Simulation summary

Compound; Symmetry; System; Functional; Remark; Result
monoclinic YN2; C2/c, No. 15; -; HISS+SOC; doubtful: it relaxed to a cell whose proportions differ from the given one's by over 8%; volume per atom 13 Å³/atom
tetragonal HfTa2Ru3; P4/mmm, No. 123; -; MACE-MPA-0 (machine-learned potential); doubtful: the cell is unstable against strain in DFT; B0 194 GPa
wolframite-type nickel molybdate; -; +1% biaxial strain parallel to (010); MACE-MPA-0 (machine-learned potential); not the ground state; "E(ε) − E(0) 1.766 meV atom⁻¹; average of the two in-plane principal stresses (tension taken as positive) 2.528 GPa"
cubic YLu3Ni4Sb4; P-43m, No. 215; -; r2SCAN+rVV10; -; ΔHf -1.0 eV atom⁻¹
B11 TiAu; P4/nmm; -; PBEsol+DMFT; -; "largest paramagnetic-state d-shell local moment at long times 0.091 Bohr magnetons; maximum equal-time d-shell moment 1.658 Bohr magnetons; quasiparticle mass renormalization 1.153"
tetragonal germanium carbide; P42/mnm, No. 136; -; MS-PBEl; -; volume per atom 13 Å³/atom
rhombohedral cesium hexafluoroiodate(V); R-3m, No. 166; -; GGA-PBEsol; -; "ε∞ (isotropic average) 2.311; directionally averaged long-wavelength refractive index 1.520; birefringence Δn (ne − no) 0.023; lowest zone-centre optic mode frequency (negative when imaginary) -31.11 cm^-1"
orthorhombic Cd2Be2S3Se; Pmm2, No. 25; -; r²SCAN; -; "lowest zone-centre optic mode frequency (negative when imaginary) 48.26 cm^-1; ε∞ (isotropic average) 5.548; directionally averaged long-wavelength refractive index 2.355"
trigonal HfCrC; P3m1, No. 156; -; PBEsol+SOC; -; computed VBM–CBM gap 0.0 eV
cubic zinc; Fm-3m, No. 225; -; HSE; -; "DOS within ~0.2 eV of EF 0.287 states/eV per atom; mean Fermi speed 15.50 10⁵ m/s"
rhombohedral Sn3NO4F3; R3, No. 146; -; SevenNet-0 (machine-learned potential); without LO-TO splitting; highest-frequency Γ mode without LO–TO splitting 1276 cm^-1
rhombohedral CaReF6; R-3, No. 148; -2% biaxial strain parallel to (11-20); GGA-PBEsol; -; magnetic moment per atom 0.4 μB per atom